{"formula": "TiGe2O6", "sg": "C222", "xc": "GGA-PBEsol", "formation energy [eV atom⁻¹]": -2.1}
{"formula": "triclinic Cu3Na3P2Se4S4", "sg": "#1", "xc": "LAK", "remark": "doubtful: it includes the strain energy of another functional's geometry", "formation energy [eV atom⁻¹]": -0.6}
{"formula": "tetragonal TiScSi", "sg": "#129", "xc": "r²SCAN+rVV10", "remark": "doubtful: it includes the strain energy of another functional's geometry", "formation energy [eV atom⁻¹]": -0.8}
{"formula": "rhombohedral In2Ti2N", "sg": "#166", "xc": "r²SCAN+SOC", "remark": "doubtful: it includes the strain energy of another functional's geometry", "formation energy [eV atom⁻¹]": -0.9}
{"formula": "rhombohedral nickel selenide", "sg": "#166", "case": "atomically thin sheet, layer count 1", "xc": "r²SCAN+D3(BJ)", "formation energy [eV atom⁻¹]": -0.2}
{"formula": "monoclinic Nb2PdS2Se4", "sg": "#12", "case": "atomically thin sheet, layer count 1", "xc": "r²SCAN", "remark": "doubtful: it includes the strain energy of another functional's geometry", "formation energy [eV atom⁻¹]": -0.9}
{"formula": "Ta6RhPt5", "sg": "Immm", "xc": "PET-OMat-S (machine-learned potential)", "formation energy [eV atom⁻¹]": -0.6}
{"formula": "hexagonal Cu2Au3Zr3", "sg": "#189", "xc": "r²SCAN+D3(BJ)-ATM", "formation energy [eV atom⁻¹]": -0.4}
{"formula": "AcHO2", "sg": "P21", "xc": "optB86b-vdW", "remark": "doubtful: it includes the strain energy of another functional's geometry", "formation energy [eV atom⁻¹]": -2.7}
{"formula": "Ti12SnPb3", "sg": "Imm2", "xc": "PET-MAD-S 1.6 (machine-learned potential)", "formation energy [eV atom⁻¹]": -0.2}
{"formula": "hexagonal Sr3As2P", "sg": "#189", "xc": "GGA-PBEsol", "formation energy [eV atom⁻¹]": -1.1}
{"formula": "rhombohedral TcAg2Br6", "sg": "#148", "case": "atomically thin sheet, layer count 1", "xc": "optB88-vdW", "formation energy [eV atom⁻¹]": -0.6}
{"formula": "orthorhombic Ir6Zr2HfSc3", "sg": "#65", "xc": "HSE", "formation energy [eV atom⁻¹]": -1.1}
{"formula": "tetragonal InAg2", "sg": "#141", "xc": "HSE", "remark": "doubtful: it includes the strain energy of another functional's geometry", "formation energy [eV atom⁻¹]": -0.1}
{"formula": "La3Te2S", "sg": "P-3m1", "xc": "HSE", "remark": "doubtful: it includes the strain energy of another functional's geometry", "formation energy [eV atom⁻¹]": -2.0}
{"formula": "monoclinic Cu2I4BrCl", "sg": "#6", "xc": "DFT-LDA", "formation energy [eV atom⁻¹]": -0.7}